dissociation of adsorbed Al(N(CH₃)₂)F₂ into adsorbed AlF₂ and adsorbed N(CH₃)₂ on Al/Co-terminated CoAl(110) by harmonic transition-state theory on rev-vdW-DF2 (remark: this method missed its lab check on barriers) → log₁₀ of the forward rate constant kf (s⁻¹) at 200 °C 6.0, log₁₀ of the forward rate constant kf (s⁻¹) at 300 °C 7.2, log₁₀ of the forward rate constant kf (s⁻¹) at 400 °C 8.0, log10 of the backward rate constant in site⁻¹ s⁻¹ at 300 °C and unit coverages 8.5, log10 of the reaction probability per gas-surface collision at 300 °C 0.0
Si₄₀O₇₀ model of amorphous SiOₓ with x = 1.75, reaction Si-Si + HF → Si-F + H-Si of one molecule with one Si-Si bond, at one representative 2.32 Å bond, attacked Si coordinated to 3 O and 1 Si, leaving Si coordinated to 2 O and 2 Si at 106°, 106° and 117° to that bond by rev-vdW-DF2 on r2SCAN+rVV10 geometries (remark: not checked against measurements; the glass is a bond-switching model) → pre-reactive complex energy relative to the separated reactants (free molecule and empty glass) 0.10 eV
bare Cu(111), inhibitor layer of ethanethiol (bound by EtSH → C2H5S* + ½ H2), 1.48 nm² cell, 0.7 molecules per nm² by r2SCAN+rVV10 → fraction of the surface shadowed by the molecules' van der Waals spheres 0.15, diameter of the largest gap in the layer 9.9 Å, mean height of the topmost atoms of the molecules above the surface 4.2 Å
α-cristobalite SiO2(101) with 4.9 single silanols per nm², C atom (in a molecule with no bond to the surface; bonded to 2 H, O and C; one of 3 alike) of intact adsorbed (3-aminopropyl)triethoxysilane, coverage 0.61 per nm² by HSE06 ΔSCF on r2SCAN+rVV10 geometries (remark: not checked against measurements) → core-level C 1s binding-energy shift (relative to C bonded to 2 H, O and C in gaseous APTES) 0.47 eV
beta-Si3N4 [P63/m], C on Si's site next to interstitial H, net spin 0 μB at charge -1 and 1 μB at charge -2 by r²SCAN (remark: it has rearranged away from the named sites; one charge is never the lowest (negative U); such values missed their lab check) → E_rel (q = -1, from the q = -2 geometry) 1.89 eV
hexagonal niobium disilicide by rev-vdW-DF2 in VASP → formation enthalpy -0.5 eV per atom [measured: formation enthalpy = -32.1 kcal/mol (298 K)]
[Cu(C₁₀H₁₂N₂O₈)]²⁻ dianion in the aqueous phase, distorted octahedral, doublet, ligand bound by 2 amine N and 4 carboxyl O; ligand, in any protonation state: ethylenediaminetetraacetate by ωB97M-V/SMD//B3LYP-D4 with no outer waters → HOMO energy level (E_HOMO) -8.419 eV, lowest unoccupied molecular orbital (LUMO) energy (state may be diffuse) 0.148 eV, ΔE_solv (continuum model) -767.1 kJ/mol, magnitude of the dipole moment with the center of mass as origin 19.84 D
CNH₂* → NH₂* + C* on the Al-terminated θ-CuAl₂ (001) surface by rev-vdW-DF2 → C-N separation at the saddle point for the dissociating bond 2.22 Å, abs(ν_imag) at the TS, rigid slab 256 1/cm, net Bader charge of the adsorbate at the transition state -2.50 e, zero-point vibrational energy correction to the forward reaction barrier -0.10 eV
gas-phase formation of Ir(CH₃)(CO)₃ and Al(CH₃)₂Cl from IrCl(CO)₃ and Al(CH₃)₃ via ligand exchange by PW6B95-D3(BJ) on a saddle from the learned potential OrbMol-v2 (remark: not checked against measurements; DFT didn't confirm this saddle) → singlet transition-state energy without ZPE relative to the free reactants -34.0 kJ/mol
HfO₂ layer on the (001) surface of germanium, O atom (bonded to 4 Hf at 2.07 to 2.28 Å; 4.4 Å into the amorphous HfO2 from the interface) in a stack by PBEsol ΔSCF on HSE06 geometries (remark: atoms' shifts narrowly missed their lab check; one small model of the interface) → O 1s chemical shift from the average binding energy in the bulk-like region of the amorphous HfO₂ 0.25 eV, initial-state shift ΔEB of the O 1s level relative to its mean in the interior of the amorphous HfO₂ 0.26 eV, screening contribution to the O 1s binding energy shift relative to the average in the amorphous HfO₂ interior -0.01 eV
bare monoclinic ZrO2(-111), Cl atom (in Cl2HSi; bonded to Si, and to Zr of the surface; one of 2 alike) of reacted SiHCl3 (split into Cl2HSi (on O and Zr) and Cl (on Zr)), coverage 0.75 per nm² by PBEsol ΔSCF on r2SCAN+rVV10 geometries (remark: its lab check passed, but had no case like this; other products may be lower) → Cl 2p3/2 XPS binding energy referred to the vacuum level of the surface before adsorption and calibrated to a single measured peak 205.50 eV
clean W(110), C atom (in C5H5; bonded to H and 2 C, and to W of the surface; C-C 1.47 to 1.49 Å, C-surface W 2.14 Å; one of 2 alike) of the adsorbed product of the step RuCp2 → Ru(C5H5)* + C5H5*, at a coverage of 0.88/nm² by PBEsol ΔSCF on r2SCAN+rVV10 geometries (remark: not checked against measurements; the product may have lower forms) → C 1s core-electron binding energy shift (ΔCEBE) from C attached to H, 2 C and Ru in an isolated RuCp2 molecule after adding the work function of the surface without adsorbate -1.51 eV